Computed values

Crystal, Space group, Theory, Result
cubic PtCuZnAl, "F-43m, cubic", DFT-r2SCAN, imaginary part of the interband dielectric function at 3 eV 10; imaginary part of the interband dielectric function at 5 eV 6.3
AgRuF5, C2/c, DFT-r2SCAN, EFG tensor eigenvalue Vzz for Ag 1.50 ×10²¹ V/m²; η of the EFG at Ag 0.29; EFG tensor eigenvalue Vzz for Ru -14.5 ×10²¹ V/m²; η of the EFG at Ru 0.61; absolute value of the nuclear quadrupole coupling constant of ruthenium 161 MHz; highest ν_NQR(Ru) 45.5 MHz
orthorhombic AlIrO4, "Cmmm, orthorhombic", DFT-r2SCAN, reflectivity (450 nm) 27 %; reflectivity (550 nm) 24 %; reflectivity (633 nm) 20 %; reflectivity (650 nm) 19 %
Pt2GaSn, Pnma, DFT-r2SCAN, platinum 5d occupation number per atom 9.0; occupied Pt 5d band center relative to the Fermi level -3.78 eV; gallium 4s occupation number per atom 1.3; occupied Ga 4s band center relative to the Fermi level -6.85 eV; gallium 4p occupation number per atom 2.1; occupied Ga 4p band center relative to the Fermi level -4.10 eV